Simulation summary

When Ag3Sn (space group P-6m2) (at 7.5 GPa) is calculated with PBE+D3, the calculated band gap is 0.00 eV. When Ag3Sn (Pmmn) at ambient pressure is measured, the band gap is 0 eV (a metal, no gap).
When HfO6SnSrZr (space group R3m) is calculated with DFT (PBE) (remark: doubtful), the hole mass (harmonic mean over directions) is 1.267 m_e.
We ran rigid-ion Morse (force field) on ordered Sn0.5Ge0.25Si0.25O2 (space group P2/m) (-1% (001) biaxial strain) and found that its energy relative to the unstrained cell is 2.658 meV/atom and its mean in-plane stress, positive in tension is -4.148 GPa.
When In3PAsSb (space group Imm2) is calculated with DFT (PBEsol), the volume is 29.3 Å³/atom.
When PbSnHf2O6 (space group P4/mmm) is calculated with revTPSS, the hole mass (harmonic mean over directions) is 0.420 m_e.
We ran DFT (PBEsol) on Ge2PbTe3 (space group P-3m1) and found that its lowest optical phonon at the zone centre (negative if imaginary) is -36.02 cm⁻¹.
When Co3Ge2SiTi3 (space group P-62m) is calculated with MACE-MPA-0 (machine-learned potential), the volume is 13.5 Å³/atom.
When NbPtS8TaZr (space group P2/m) is calculated with PBE+D3(BJ), the density is 5.819 g/cm³, the mean distance to the nearest neighbour is 2.452 Å, the lattice constant a is 5.998 Å, the lattice constant b is 3.465 Å, the lattice constant c is 11.21 Å and the β of the conventional cell is 90.28 °.
When ordered Hf0.5Zr0.5Si0.5Ge0.5O4 (space group I-4m2) is calculated with DFT (PBE), the calculated smallest direct gap is 5.152 eV.
When Hf2Pd (space group I4/mmm) is calculated with r2SCAN+rVV10, the elastic constant C13 is 126.5 GPa, the elastic constant C33 is 169.7 GPa, the elastic constant C44 is 76.98 GPa, the Poisson's ratio (Hill average) is 0.322, the longitudinal speed of sound in a polycrystal is 4.131 km/s and the transverse speed of sound in a polycrystal is 2.119 km/s.
We ran MS2 on W2Ti2SeSTe6 (space group Pm) and found that its calculated band gap is 0.00 eV.
When F6TaZr (space group Fm-3m) is calculated with SevenNet-0 (machine-learned potential), the lowest optical phonon at the zone centre (negative if imaginary) is -64.10 cm⁻¹.
We ran DFT (PBEsol) on ordered SnSe1.25S0.75 (space group Cm) (-2% (010) biaxial strain) and found that its volume is 24.5 Å³/atom.
When AuMn (space group Pm-3m) is calculated with DFT (PBEsol) (remark: not the ground state; doubtful), the formation energy is 0.11 eV/atom.
We ran HSE06@PBE on ordered In0.5Ga0.25Al0.25N (space group P3m1) (P = 12 GPa) and found that its calculated band gap is 1.85 eV.
When SSeW (space group P-6m2) (-2.25% strain along [11-20], no Poisson relaxation) is calculated with SevenNet-0+D3(BJ) (machine-learned potential), the energy relative to the unstrained cell is 5.143 meV/atom and the uniaxial stress, positive in tension is -3.958 GPa.
When Pb3CdSn2Te6 (space group Amm2) is calculated with MACE-MPA-0 (machine-learned potential), the volume is 33.6 Å³/atom.
When MnFe2Pd4Ni5 (space group Pmm2) (+2% biaxial strain in the (001) plane) is calculated with DFT (PBEsol), the density of states within about 0.4 eV of the Fermi level is 0.844 states/eV per atom, the spin polarisation near the Fermi level is -43.85 %, the largest spin moment on one atom is 3.457 μB, the energy relative to the unstrained cell is 7.346 meV/atom and the mean in-plane stress, positive in tension is 4.660 GPa.
When CaSi6 (space group Cmcm) is calculated with PBE+D3, the formation energy is -0.08 eV/atom.
When Si4TiWZr2 (space group Pmm2) is calculated with PET-OMat-S (machine-learned potential), the lowest optical phonon at the zone centre (negative if imaginary) is 70.76 cm⁻¹.
When LaO6Sc2Y (space group Pm) is calculated with SevenNet-l3i5 (machine-learned potential), the formation energy is -3.41 eV/atom.
We ran GFN1-xTB (tight binding) on O2Ti(B) (+2.4% equibiaxial strain in (010), other strain components zero) and found that its hole mass (harmonic mean over directions) is 2.901 m_e, its energy relative to the unstrained cell is 11.22 meV/atom and its mean in-plane stress, positive in tension is 6.613 GPa. In the lab, unstrained TiO2 (anatase, I41/amd) shows a hole mass of 0.8 m_e.
When Ag3Hg (space group Pm-3m) is calculated with DFT (PBEsol), the bulk modulus is 110 GPa.
When CsCl-type CsI (space group Pm-3m) is calculated with PBE+D3(BJ), the shear modulus (Hill average) is 7.54 GPa, the Young's modulus (Hill average) is 18.71 GPa, the elastic constant C11 is 23.83 GPa, the elastic constant C12 is 6.13 GPa and the elastic constant C44 is 6.78 GPa. Measurements on CsI (Pm-3m) find a shear modulus of 7.3 GPa (CsCl type), a Young's modulus of 18 GPa (cubic, 293 K, polycrystal average from single-crystal data), a C11 of 24.46 GPa (CsCl type, single crystal, 298 K), a C12 of 6.7 GPa (300 K) and a C44 of 6.2 GPa (single crystal, 298 K, adiabatic).
We ran PET-OMat-S (machine-learned potential) on RuCo3Ni (space group R3m) and found that its shear modulus (Hill average) is 104.2 GPa, its Young's modulus (Hill average) is 266.0 GPa, its elastic constant C11 is 375.6 GPa, its elastic constant C12 is 141.0 GPa, its elastic constant C13 is 95.43 GPa and its elastic constant C33 is 370.5 GPa.
When B4C2Ge (space group R3m) (P = 3 GPa) is calculated with DFT (PBE) (remark: doubtful), the density of states at the Fermi level is 0.202 states/eV per atom.
When InN5SbSc5 (space group P3m1) is calculated with r2SCAN+rVV10, the density of states within about 0.4 eV of the Fermi level is 0.157 states/eV per atom.
When zinc-blende CuCl (space group F-43m) (+1% uniaxial strain along [001]) is calculated with GFN1-xTB (tight binding), the energy relative to the unstrained cell is 0.133 meV/atom and the uniaxial stress, positive in tension is 0.212 GPa.
When ordered Ta0.5Nb0.5C (space group Cm) is calculated with MACE-MPA-0 (machine-learned potential), the formation energy is -0.23 eV/atom.
We ran r2SCAN+D3(BJ) on ordered Sb2Se1.5Te1.5 (space group P-1) (+1% (001) biaxial strain) and found that its energy relative to the unstrained cell is 1.449 meV/atom and its mean in-plane stress, positive in tension is 0.794 GPa.
We ran DFT (PBE) on Br2GeKSb (space group P-6m2) (P = 1.5 GPa) and found that its lattice constant a is 4.725 Å, its lattice constant c is 9.109 Å, its density is 3.708 g/cm³, its mean distance to the nearest neighbour is 2.846 Å and its mean distance from the Sb site to its 3 nearest neighbours is 2.728 Å.
We ran rev-vdW-DF2 on Al5BN6 (space group P3m1) and found that its calculated band gap is 4.23 eV.